DFT results

At the optPBE-vdW level, Pt₂MoSe₅Te (Cm, No. 8) (+1.5% uniaxial strain along [010]) shows a strain energy of 1.540 meV atom⁻¹ and a uniaxial stress (+ tensile, − compressive) of 1.386 GPa.
According to SevenNet-0 (machine-learned potential), V₂Y₂O₇ (Fd3̄m, No. 227) (+2.25% biaxial strain in the (111) plane, other dimensions held) has a strain energy of 13.76 meV atom⁻¹ and a mean in-plane stress σ∥ (positive = tensile) of 7.782 GPa.
At the PBEsol level, stannite SnHgCu₂Se₄ (+2% biaxial strain in the (001) plane) shows a strain energy of 3.326 meV atom⁻¹ and a mean in-plane stress σ∥ (positive = tensile) of 1.102 GPa.
At the PET-MAD-S 1.6 (machine-learned potential) level, ScHf₂N (P6₃/mmc, No. 194) (+3% biaxial strain in the (10-10) plane) shows a strain energy of 25.11 meV atom⁻¹ and a mean in-plane stress σ∥ (positive = tensile) of 7.204 GPa.
According to rigid-ion Morse (force field), beta-TiAl₂O₅ (+1% uniaxial strain along [001]) (remark: doubtful: it relaxed to a cell whose proportions differ from the given one's by over 8%) has a strain energy of 0.517 meV atom⁻¹ and a uniaxial stress (+ tensile, − compressive) of 1.579 GPa.
According to PET-OMAD-S (machine-learned potential), Be2SSe (I-42d) (-2% biaxial strain in the (100) plane) has a strain energy of 5.777 meV atom⁻¹ and a mean in-plane stress σ∥ (positive = tensile) of -3.117 GPa.
According to MACE-MPA-0 (machine-learned potential), CuSnBaSe₃ (P2₁/m, No. 11) (-2% biaxial strain in the (010) plane) has a strain energy of 4.161 meV atom⁻¹ and a mean in-plane stress σ∥ (positive = tensile) of -1.193 GPa.
At the CHGNet 0.3.0+D3(BJ) (machine-learned potential) level, C₆Br₆ (P2₁/c, No. 14) (+0.75% biaxial strain in the (100) plane) (remark: doubtful: it relaxed to a cell whose proportions differ from the given one's by over 8%) shows a strain energy of 0.090 meV atom⁻¹ and a mean in-plane stress σ∥ (positive = tensile) of 0.094 GPa.
At the PET-MAD-S 1.6 (machine-learned potential) level, PbGe4O9 (C2) (+2.4% uniaxial strain along [100]) shows a strain energy of 2.937 meV atom⁻¹ and a uniaxial stress (+ tensile, − compressive) of 3.059 GPa.
At the PBEsol level, CdGa4Sb4Se (R3m) (+1.6% biaxial strain in the (0001) plane, other dimensions held) shows a strain energy of 5.050 meV atom⁻¹ and a mean in-plane stress σ∥ (positive = tensile) of 1.856 GPa.
At the PET-OMAD-S (machine-learned potential) level, Pt3Cu4 (R3m) (+3% biaxial strain in the (10-10) plane) shows a strain energy of 22.41 meV atom⁻¹ and a mean in-plane stress σ∥ (positive = tensile) of 8.651 GPa.
At the PET-OMAD-S (machine-learned potential) level, Cu₁₂Al₃Ti (Fmm2, No. 42) (+1% uniaxial strain along [100]) shows a strain energy of 0.733 meV atom⁻¹ and a uniaxial stress (+ tensile, − compressive) of 1.963 GPa.
According to MACE-MPA-0 (machine-learned potential), Ti₂CaBaO₆ (Pmm2, No. 25) (+2.4% biaxial strain in the (100) plane, other dimensions held) has a strain energy of 9.143 meV atom⁻¹ and a mean in-plane stress σ∥ (positive = tensile) of 4.340 GPa.
At the MACE-MPA-0 (machine-learned potential) level, In₃GaN₂Sb₂ (Pm, No. 6) (-1.2% uniaxial strain along [001]) (remark: doubtful: it relaxed to a cell whose proportions differ from the given one's by over 8%) shows a strain energy of 0.443 meV atom⁻¹ and a uniaxial stress (+ tensile, − compressive) of -0.481 GPa.
According to PBEsol, ZrCaSeO₆ (P312, No. 149) (+0.8% biaxial strain in the (11-20) plane) has a strain energy of 0.590 meV atom⁻¹ and a mean in-plane stress σ∥ (positive = tensile) of 1.214 GPa.
At the SevenNet-0 (machine-learned potential) level, TiCu2 (Cmcm) (+1.5% uniaxial strain along [001], other dimensions held) shows a strain energy of 1.444 meV atom⁻¹ and a uniaxial stress (+ tensile, − compressive) of 2.260 GPa.
At the SevenNet-l3i5 (machine-learned potential) level, Zn₃Hg₂Te₅ (I4̄m2, No. 119) (+3% biaxial strain in the (001) plane, other dimensions held) shows a strain energy of 14.32 meV atom⁻¹ and a mean in-plane stress σ∥ (positive = tensile) of 2.221 GPa.
At the GFN1-xTB (tight binding) level, Pt₈Rh (I4/mmm, No. 139) (+1.5% uniaxial strain along [001]) shows a strain energy of 0.364 meV atom⁻¹ and a uniaxial stress (+ tensile, − compressive) of 0.492 GPa.
At the r2SCAN level, InGaAlSb3 (Cm) (-1.5% uniaxial strain along [001]) shows a strain energy of 1.167 meV atom⁻¹ and a uniaxial stress (+ tensile, − compressive) of -0.791 GPa.
At the PET-MAD-S 1.6+D3(BJ) (machine-learned potential) level, AlScYLaO₆ (R3, No. 146) (-1.5% uniaxial strain along [11-20], other dimensions held) shows a strain energy of 2.644 meV atom⁻¹ and a uniaxial stress (+ tensile, − compressive) of -4.606 GPa.
At the r2SCAN+D3(BJ)-ATM level, In8As7Sb (P-4m2) (+3.6% biaxial strain in the (001) plane, other dimensions held) shows a strain energy of 26.35 meV atom⁻¹ and a mean in-plane stress σ∥ (positive = tensile) of 3.793 GPa.
According to MACE-MPA-0 (machine-learned potential), Ti₆CuCo₅ (Cmmm, No. 65) (+2% biaxial strain in the (100) plane, other dimensions held) has a strain energy of 10.81 meV atom⁻¹ and a mean in-plane stress σ∥ (positive = tensile) of 6.152 GPa.
According to PET-OMAD-S (machine-learned potential), ZnCa₂NSb (P2₁/m, No. 11) (-1% biaxial strain in the (100) plane) has a strain energy of 1.400 meV atom⁻¹ and a mean in-plane stress σ∥ (positive = tensile) of -1.062 GPa.
At the r2SCAN level, Ni₅Rh₄Ru (P3m1, No. 156) (+2.25% biaxial strain in the (0001) plane, other dimensions held) (remark: doubtful) shows a strain energy of 20.36 meV atom⁻¹.